DFT results

When the recoil ejection of HfS from the surface of monoclinic HfO$_2$ ($\bar{1}$11) surface, originally unterminated, in which S replaces O at 6.9 per square nanometre (kick along the outward normal to the group HfS as a whole with ligands that it shared with its neighbours, which has 4 Hf-S and 1 S-Hf bonds to the surface and whose Hf lies 1.21 Å below the highest atom, 1.31 nm² cell at 0 K, one trajectory after a recoil of 16.34 eV) is calculated with r²SCAN molecular dynamics, the potential energy change ΔV at 14.63 fs along the trajectory is 1.45 eV, the potential energy change ΔV at 29.33 fs along the trajectory is 2.84 eV, the potential energy change ΔV at 44.66 fs along the trajectory is 4.29 eV, the potential energy change ΔV at 58.15 fs along the trajectory is 5.43 eV, the potential energy change ΔV at 75.43 fs along the trajectory is 6.44 eV and the potential energy change ΔV at 96.43 fs along the trajectory is 7.64 eV.

We ran r²SCAN molecular dynamics on the recoil ejection of H2O from the surface of non-crystalline SiO$_2$ with free OH, rearranged, then with added HCl at an areal density of 2.8 nm⁻² (kick along the outward normal to the group H2O as a whole, which has no covalent bonds to the surface and whose O lies 0.83 Å below the highest atom, 1.45 nm² cell at 0 K, one trajectory after a recoil of 1.018 eV) (remark: may be off, as the trajectory didn't conserve energy well; a learned potential made the glass) and found that its potential energy change ΔV at 16.3 fs along the trajectory is 0.11 eV, its potential energy change ΔV at 32.8 fs along the trajectory is 0.18 eV, its potential energy change ΔV at 49.3 fs along the trajectory is 0.28 eV, its potential energy change ΔV at 68.8 fs along the trajectory is 0.41 eV, its potential energy change ΔV at 88.3 fs along the trajectory is 0.51 eV and its potential energy change ΔV at 109.3 fs along the trajectory is 0.59 eV.

When the recoil ejection of Al2Cl6 from the surface of clean Al(111) surface after addition of 14.5 Cl/nm² (kick along the outward normal to the group Al2Cl6 as a whole, which has 1 Al-Cl bond to the surface and whose Al lies 1.21 Å below the highest atom, 0.83 nm² cell at 0 K, one trajectory after a recoil of 4.544 eV) is calculated with r²SCAN molecular dynamics (remark: the fragment may still share charge with the slab where its flight was stopped), the potential energy change ΔV at 268.88 fs along the trajectory is 2.05 eV, the potential energy change ΔV at 315.63 fs along the trajectory is 2.31 eV and the potential energy change ΔV at 366.27 fs along the trajectory is 2.28 eV.

We ran r²SCAN molecular dynamics on one impact of a neutral 25 eV Ar atom on Si(100)-(2×1) where each dimer bears one OH on one atom and one H on the other, the OH all on the same side of the row (incident along the normal, aimed at a point 0.1 Å from the highest Si atom, on a line that passes 0.97 Å from H 2.0 Å above the top and 0.73 Å from O 1.5 Å above the top, slab at 0 K, depths below the host's highest atom, negative above it) (remark: the total energy wasn't well conserved; one trajectory, not a mean) and found that its potential energy change ΔV at 354.4 fs along the trajectory is 11.78 eV and its potential energy change ΔV at 395.7 fs along the trajectory is 11.61 eV.

We ran r²SCAN molecular dynamics on one impact of a neutral 50 eV Ar atom on TiN(100) surface without adsorbates (incident along the normal, aimed at a point 0.1 Å from the highest Ti atom, on a line that passes 0.10 Å from Ti 0.2 Å below the top and 0.10 Å from N 2.2 Å below the top, slab at 0 K, depths below the host's highest atom, negative above it) (remark: one trajectory, not a mean) and found that its potential energy change ΔV at 0.8 fs along the trajectory is -0.03 eV, its potential energy change ΔV at 5 fs along the trajectory is -0.05 eV, its potential energy change ΔV at 9.2 fs along the trajectory is -0.02 eV, its potential energy change ΔV at 13.4 fs along the trajectory is 0.69 eV, its potential energy change ΔV at 17.7 fs along the trajectory is 9.00 eV and its potential energy change ΔV at 21.9 fs along the trajectory is 30.38 eV.

We ran r²SCAN molecular dynamics on one impact of a neutral 25 eV Ne atom on unsupported monolayer h-BN (incident along the normal, aimed at a point 0.1 Å from the highest B atom, on a line that passes 0.10 Å from B at the top and 1.38 Å from N at the top, slab at 0 K, depths below the host's highest atom, negative above it) (remark: one trajectory, not a mean) and found that its potential energy change ΔV at 0.8 fs along the trajectory is 0.00 eV, its potential energy change ΔV at 5 fs along the trajectory is 0.15 eV, its potential energy change ΔV at 9.3 fs along the trajectory is 1.70 eV, its potential energy change ΔV at 14.5 fs along the trajectory is 11.66 eV, its potential energy change ΔV at 16.4 fs along the trajectory is 15.29 eV and its potential energy change ΔV at 34.2 fs along the trajectory is 11.61 eV.

When the recoil ejection of MoBr from the surface of initially bare Mo(110), then modified (added Br: 3.6 per nm²) (kick along the outward normal to the group MoBr as a whole with ligands that it shared with its neighbours, which has 10 Mo-Mo and 2 Br-Mo bonds to the surface and whose Mo lies 2.07 Å below the highest atom, 0.84 nm² cell at 0 K, one trajectory after a recoil of 9.744 eV) is calculated with r²SCAN molecular dynamics, the potential energy change ΔV at 169.7 fs along the trajectory is 7.75 eV, the potential energy change ΔV at 229.36 fs along the trajectory is 8.09 eV and the potential energy change ΔV at 313.36 fs along the trajectory is 8.25 eV.

We ran r²SCAN molecular dynamics on the recoil ejection of GeHSiF3 from the surface of Si$_{0.5}$Ge$_{0.5}$(100)-(2×1):H surface (initially one H per dimer atom) with HF added at a coverage of 3.3 nm⁻² (kick along the outward normal to the group GeHSiF3 as a whole, which has 2 Ge-Ge bonds to the surface and whose Ge lies 3.13 Å below the highest atom, 1.22 nm² cell at 0 K, one trajectory after a recoil of 6.279 eV) and found that its potential energy change ΔV at 316.3 fs along the trajectory is 4.34 eV.

We ran r²SCAN molecular dynamics on the recoil ejection of F from the surface of fluorinated anatase TiO2(101), with 5.2 terminal F and 5.2 bridging F per nm² (kick along the outward normal to the F atom, which has 1 F-Ti bond to the surface and is outermost, 1.16 nm² cell at 0 K, one trajectory after a recoil of 6.392 eV) and found that its potential energy change ΔV at 7.02 fs along the trajectory is 1.68 eV, its potential energy change ΔV at 15.72 fs along the trajectory is 3.47 eV, its potential energy change ΔV at 27.25 fs along the trajectory is 4.67 eV, its potential energy change ΔV at 39.7 fs along the trajectory is 5.15 eV and its potential energy change ΔV at 57.43 fs along the trajectory is 5.27 eV.

We ran r²SCAN molecular dynamics on one impact of a neutral 35 eV Ar atom on clean W(110) (incident along the normal, aimed at a point 0.1 Å from the middle of the widest gap between the top atoms, on a line that passes 1.57 Å from W at the top and 1.73 Å from W at the top, slab at 0 K, depths below the host's highest atom, negative above it) (remark: one trajectory, not a mean) and found that its potential energy change ΔV at 37.9 fs along the trajectory is 21.58 eV, its potential energy change ΔV at 78.5 fs along the trajectory is 16.90 eV, its potential energy change ΔV at 104.1 fs along the trajectory is 16.97 eV, its potential energy change ΔV at 127.6 fs along the trajectory is 19.66 eV, its potential energy change ΔV at 151 fs along the trajectory is 21.83 eV and its potential energy change ΔV at 193.1 fs along the trajectory is 15.37 eV.

We ran r²SCAN molecular dynamics on one impact of a neutral 35 eV Ar atom on copper (111) after deposition of 9.1 Cl per nm² onto the bare surface (incident along the normal, aimed at a point 0.1 Å from the middle of the widest gap between the top atoms, on a line that passes 0.09 Å from Cu 0.5 Å below the top and 1.39 Å from Cu 2.5 Å below the top, slab at 0 K, depths below the host's highest atom, negative above it) (remark: one trajectory, not a mean) and found that its potential energy change ΔV at 1 fs along the trajectory is -0.06 eV, its potential energy change ΔV at 6 fs along the trajectory is -0.03 eV, its potential energy change ΔV at 11 fs along the trajectory is 0.17 eV, its potential energy change ΔV at 16 fs along the trajectory is 1.18 eV, its potential energy change ΔV at 21.4 fs along the trajectory is 13.12 eV and its potential energy change ΔV at 23.9 fs along the trajectory is 22.89 eV.

When one impact of a neutral 25 eV Ar atom on restructured bare β-Si$_3$N$_4$(0001) surface (incident along the normal, aimed at a point 0.1 Å from the highest atom, which is N, on a line that passes 0.10 Å from N at the top and 1.47 Å from Si 0.6 Å below the top, slab at 0 K, depths below the host's highest atom, negative above it) is calculated with r²SCAN molecular dynamics (remark: one trajectory, not a mean), the potential energy change ΔV at 57.2 fs along the trajectory is 16.75 eV, the potential energy change ΔV at 97.9 fs along the trajectory is 16.14 eV, the potential energy change ΔV at 165 fs along the trajectory is 12.23 eV, the potential energy change ΔV at 215.3 fs along the trajectory is 11.61 eV, the potential energy change ΔV at 265.8 fs along the trajectory is 9.57 eV and the potential energy change ΔV at 317.6 fs along the trajectory is 8.86 eV.